DFT results

With DFT (r2SCAN), we obtain for tetragonal InPO₄ (I4₁/amd) a ρ_calc of 5.275 g/cm3, a mean nearest-neighbour (NN) spacing of 1.654 Å, a unit-cell edge length a of 6.690 Å, a unit-cell edge length c of 5.902 Å and a ⟨d_NN⟩ (In site, 8-fold coordination) of 2.256 Å. As measured, InPO4 (Cmcm) has a density of 4.9 g/cm³.
Calculations on Pb6ZnS2Se5 (R3m) with DFT (r2SCAN) yield a ρ_calc of 6.059 g/cm3, a mean nearest-neighbour (NN) spacing of 2.736 Å, a unit-cell edge length a of 4.101 Å, a unit-cell edge length c of 99.80 Å and a ⟨d_NN⟩ (Pb site, 4-fold coordination) of 2.977 Å.